{"compound": "tetragonal SnGe₂As₄", "space_group": "P4̄2m, No. 111", "method": "r2SCAN meta-GGA", "lattice constant a [Å]": 5.532, "cell length c [Å]": 5.719}
{"compound": "orthorhombic Li₂CdSiO₄", "space_group": "Pmn2₁, No. 31", "system": "In dopant on a Si site (In(Si)), 1 in 4", "method": "r2SCAN meta-GGA", "lattice constant a [Å]": 6.633, "unit-cell edge length b [Å]": 5.442, "cell length c [Å]": 5.074, "avg. dopant–NN distance (4 neighbors) [Å]": 2.033, "ΔV/V (per-atom volumes) [%]": 4.716}
{"compound": "cubic Au", "space_group": "Im3̄m, No. 229", "system": "substitutional Na impurity (Na(Au)), 1 in 32", "method": "r2SCAN meta-GGA", "lattice constant a [Å]": 3.282, "avg. dopant–NN distance (8 neighbors) [Å]": 2.875, "ΔV/V (per-atom volumes) [%]": 0.341}
{"compound": "tetragonal TaCu₅", "space_group": "P4/mmm, No. 123", "method": "r2SCAN meta-GGA", "lattice constant a [Å]": 2.731, "cell length c [Å]": 10.14, "calculated density [g cm⁻³]": 10.95, "average nearest-neighbour interatomic distance [Å]": 2.523, "minimum distance between any two atoms [Å]": 2.479}
{"compound": "Bi2Pd", "space_group": "Pa-3", "system": "Pb substituting for Bi, 1 in 16", "method": "r2SCAN meta-GGA", "lattice constant a [Å]": 6.772, "avg. dopant–NN distance (4 neighbors) [Å]": 2.881, "ΔV/V (per-atom volumes) [%]": -0.015}
{"compound": "trigonal IrGe₄", "space_group": "P3₁21, No. 152", "system": "Ti dopant on an Ir site (Ti(Ir)), 1 in 6", "method": "r2SCAN meta-GGA", "lattice constant a [Å]": 6.256, "cell length c [Å]": 7.948, "avg. dopant–NN distance (8 neighbors) [Å]": 2.635, "ΔV/V (per-atom volumes) [%]": 2.067}
{"compound": "cubic Cu", "space_group": "Fm3̄m, No. 225", "system": "substitutional Mn impurity (Mn(Cu)), 6.25% Mn", "method": "r2SCAN meta-GGA", "lattice constant a [Å]": 3.603, "avg. dopant–NN distance (12 neighbors) [Å]": 2.566, "ΔV/V (per-atom volumes) [%]": 2.029}
{"compound": "hexagonal Y₃RhPd₂Sn₃", "space_group": "P6̄2m, No. 189", "method": "r2SCAN meta-GGA", "lattice constant a [Å]": 7.567, "cell length c [Å]": 3.891, "calculated density [g cm⁻³]": 8.078, "average nearest-neighbour interatomic distance [Å]": 2.863, "minimum distance between any two atoms [Å]": 2.752}
{"compound": "CaAg2S2", "space_group": "P-3m1", "method": "r2SCAN meta-GGA", "lattice constant a [Å]": 4.175, "cell length c [Å]": 6.863}
{"compound": "trigonal ordered Mg₀.₃₇₅Hg₀.₁₂₅Zn₀.₅Te", "space_group": "P3m1, No. 156", "system": "In dopant on a Zn site (In(Zn)) (site 1 of 4), 1 in 12", "method": "r2SCAN meta-GGA", "lattice constant a [Å]": 4.480, "cell length c [Å]": 29.35, "avg. dopant–NN distance (4 neighbors) [Å]": 2.938, "ΔV/V (per-atom volumes) [%]": 1.649}
{"compound": "monoclinic ordered Hf₀.₇₅Zr₀.₂₅S₂", "space_group": "C2/m, No. 12", "system": "As dopant on a S site (As(S)) (site 4 of 4), 12.5% As", "method": "r2SCAN+D3(BJ)", "remark": "doubtful", "lattice constant a [Å]": 24.38}
{"compound": "trigonal MgScNi", "space_group": "P31m, No. 157", "method": "r2SCAN meta-GGA", "lattice constant a [Å]": 6.986, "cell length c [Å]": 3.729}
{"compound": "orthorhombic V₂O₅", "space_group": "Pmmn, No. 59", "system": "Li dopant on a vanadium site (Li(V)), 1 in 8", "method": "r2SCAN meta-GGA", "lattice constant a [Å]": 3.485, "unit-cell edge length b [Å]": 11.68, "cell length c [Å]": 4.572, "avg. dopant–NN distance (5 neighbors) [Å]": 2.040, "ΔV/V (per-atom volumes) [%]": 4.258}
{"compound": "monoclinic CaSb₂O₄", "space_group": "C2/m, No. 12", "method": "r2SCAN+D3(BJ)", "lattice constant a [Å]": 19.00, "unit-cell edge length b [Å]": 4.082, "cell length c [Å]": 5.962, "calculated density [g cm⁻³]": 5.030, "average nearest-neighbour interatomic distance [Å]": 2.010, "conventional unit cell angle β [degrees]": 96.91}
{"compound": "orthorhombic V₂MoB₄", "space_group": "Immm, No. 71", "method": "r2SCAN meta-GGA", "lattice constant a [Å]": 3.009, "unit-cell edge length b [Å]": 3.088, "cell length c [Å]": 13.32}
{"compound": "tetragonal LaYAgCu", "space_group": "P4mm, No. 99", "system": "Cd dopant on a Cu site (Cd(Cu)), 1 in 8", "method": "r2SCAN meta-GGA", "lattice constant a [Å]": 3.617, "cell length c [Å]": 7.429, "avg. dopant–NN distance (13 neighbors) [Å]": 3.349, "ΔV/V (per-atom volumes) [%]": 1.307}